First-principles data

SCAN+rVV10 run on InGaS3 (#169) (remark: doubtful: it includes the strain energy of another functional's geometry) finished: enthalpy of formation = -0.80 eV per atom
r²SCAN run on ZnSnSb2 (I-42d) finished: enthalpy of formation = -0.11 eV per atom
rev-vdW-DF2 run on BaCa3La2N4 (#6) finished: enthalpy of formation = -1.07 eV per atom
MS1 run on Sc8Fe2InGa5 (#139) (remark: doubtful: it includes the strain energy of another functional's geometry) finished: enthalpy of formation = -0.52 eV per atom
SCAN+rVV10 run on Ba3CaLa2Nb2O12 (#6) (remark: doubtful: it includes the strain energy of another functional's geometry) finished: enthalpy of formation = -3.40 eV per atom
r²SCAN run on MgLuScB6 (#187) finished: enthalpy of formation = -0.62 eV per atom
LDA run on LaCuS2 (#156) (remark: doubtful: it includes the strain energy of another functional's geometry) finished: enthalpy of formation = -1.45 eV per atom
PBEsol run on Cd4HgS2Se3 (Cm) finished: enthalpy of formation = -0.50 eV per atom